When Li2RbSb (space group Fm-3m, no. 225) is calculated with MACE-MPA-0 (machine-learned potential), the lowest optical phonon frequency at Γ (imaginary shown as negative) is 92.95 1/cm.

When InScN2 (space group R-3m, no. 166) (biaxially strained by +3% in the (11-20) plane, cell otherwise fixed) is calculated with DFT-PBEsol, the lowest optical phonon frequency at Γ (imaginary shown as negative) is 96.15 1/cm.

When CdZnO2 (space group P4/mmm, no. 123) (+2.4% isotropic strain within the (100) plane) is calculated with MACE-MPA-0 (machine-learned potential), the lowest optical phonon frequency at Γ (imaginary shown as negative) is -150.2 1/cm.

We ran DFT-PBEsol on RbCsF2 (space group P4/mmm, no. 123) and found that its lowest optical phonon frequency at Γ (imaginary shown as negative) is 43.25 1/cm.

When TiZrW2N4 (space group Pmm2, no. 25) is calculated with PET-OMat-S (machine-learned potential), the lowest optical phonon frequency at Γ (imaginary shown as negative) is -156.8 1/cm.

When Ge5Si (space group P-62m, no. 189) is calculated with DFT-PBE, the lowest optical phonon frequency at Γ (imaginary shown as negative) is 56.68 1/cm.

We ran DFT-PBEsol on GaYN2 (space group P3m1, no. 156) and found that its lowest optical phonon frequency at Γ (imaginary shown as negative) is 36.29 1/cm, its mean clamped-ion dielectric constant is 7.104 and its direction-averaged n(0) is 2.665.

We ran DFT-PBEsol on Al2GaInN4 (space group P-42m, no. 111) and found that its lowest optical phonon frequency at Γ (imaginary shown as negative) is 152.9 1/cm, its mean clamped-ion dielectric constant is 5.691 and its direction-averaged n(0) is 2.386.

When TaW2 (space group Fmmm) is calculated with DFT-PBEsol, the lowest optical phonon frequency at Γ (imaginary shown as negative) is 119.9 1/cm.

We ran DFT-PBE on titanium orthosilicate (space group P2, no. 3) and found that its lowest optical phonon frequency at Γ (imaginary shown as negative) is 29.68 1/cm.

When tetragonal zirconia (+1.5% isotropic strain within the (001) plane) is calculated with DFT-PBE (remark: doubtful), the lowest optical phonon frequency at Γ (imaginary shown as negative) is 29.91 1/cm.

When Al2In6N7Sb (space group Cm, no. 8) is calculated with PET-OMat-S (machine-learned potential), the lowest optical phonon frequency at Γ (imaginary shown as negative) is 29.69 1/cm.

When Ba4AlGa3Si4H4 (space group P3m1) is calculated with MACE-MPA-0 (machine-learned potential), the lowest optical phonon frequency at Γ (imaginary shown as negative) is 67.76 1/cm.

When alpha-cristobalite silica (-1.5% [001] uniaxial strain) is calculated with DFT-PBE, the lowest optical phonon frequency at Γ (imaginary shown as negative) is 55.69 1/cm.

We ran DFT-PBEsol on Cd5MgS6 (space group P3m1, no. 156) and found that its lowest optical phonon frequency at Γ (imaginary shown as negative) is 26.46 1/cm.

We ran MACE-MPA-0 (machine-learned potential) on Al2MoKF6 (space group Fm-3m, no. 225) and found that its lowest optical phonon frequency at Γ (imaginary shown as negative) is -116.8 1/cm.

We ran DFT (LDA) on Li2SnMoO6 (space group R-3) and found that its lowest optical phonon frequency at Γ (imaginary shown as negative) is 159.7 1/cm.

When α-diplatinum silicide (+3.6% isotropic strain within the (110) plane) is calculated with vdW-DF (remark: doubtful: the differences between the cells may be largely numerical noise or rounding), the lowest optical phonon frequency at Γ (imaginary shown as negative) is 90.86 1/cm.

When gallium nitride (+2.4% [1-100] uniaxial strain) is calculated with PET-OMAD-S (machine-learned potential), the lowest optical phonon frequency at Γ (imaginary shown as negative) is 131.7 1/cm.

We ran DFT (LDA) on Al2NiCo (space group P4/mmm, no. 123) and found that its lowest optical phonon frequency at Γ (imaginary shown as negative) is 192.1 1/cm.

When Ga4TeSeS2 (space group P3m1, no. 156) (+2% [1-100] uniaxial strain, lateral dimensions fixed) is calculated with PET-OMAD-S+D3(BJ) (machine-learned potential), the lowest optical phonon frequency at Γ (imaginary shown as negative) is 22.83 1/cm.

We ran DFT (LDA) on a 2D sheet of MoSSe and found that its lowest optical phonon frequency at Γ (imaginary shown as negative) is 124.7 1/cm.

We ran DFT (r2SCAN) on CsKPtCl3Br3 (space group R3m) and found that its lowest optical phonon frequency at Γ (imaginary shown as negative) is 26.25 1/cm.

When AlGaPSb (space group P3m1, no. 156) is calculated with MACE-MPA-0 (machine-learned potential), the lowest optical phonon frequency at Γ (imaginary shown as negative) is 65.75 1/cm.